Simulation summary

When t-PtBi2 (structure optimized with r2SCAN) is calculated with PBEsol + Boltzmann transport with a constant mean free path (remark: not checked against measurements; without dispersion, so weakly bound layers or chains may lie too far apart), the Δρ⊥/ρ0 (orbital, averaged over three axes, Bλ = 100 T·nm) is 4.2 %, the Δρ⊥/ρ0 (orbital, averaged over three axes, Bλ = 1000 T·nm) is 81 %, the orbital magnetoresistance with field parallel to current (average of three axes, B times mean free path = 100 T nm) is 1.7 % and the orbital magnetoresistance with field parallel to current (average of three axes, B times mean free path = 1000 T nm) is 34 %.